Simulation summary

crystal  theory  result
Si1−xGex (x = 0.75)/Si heterostructure, pseudomorphic on Si(001)  HSE06 + spin-orbit coupling  conduction band discontinuity ΔEc (positive if higher in Si) -0.272 eV; valence band discontinuity ΔEv (positive if higher in Si0.25Ge0.75) 0.786 eV; calculated band gap Eg of Si0.25Ge0.75 0.608 eV; calculated band gap Eg of Si 1.123 eV
RhPb2/β-Ga2O3(100) interface  DFT (r2SCAN)  γ_int 0.98 J m-2